Within RPBE, interstitial F at the metastable form of the Σ5 (310)[001] symmetric tilt grain boundary in θ-CuAl2 (one solute atom per 0.91 nm²) (remark: not checked against measurements) is found to have a ΔE_seg for the preferred segregation site, vs an interstitial site in bulk CuAl2 (<0 = bound) of -0.66 eV.

interstitial N at the coincidence interface of Al-terminated θ-CuAl2(001) with Ti(0001) (most stable interstitial site, one solute atom per 1.08 nm², matched at 3:15 surface cells, rotated by 15°, Ti strained by 0.1% and -3.6%) was studied in DFT-r2SCAN (remark: not checked against measurements; an idealized interface, with no sites tried inside the Ti; the partner has distorted; the host has moments that may be an artifact; the interface was relaxed in a higher electronic state), where its segregation energy relative to an interstitial site in bulk CuAl2 (negative = favourable) equals -1.91 eV.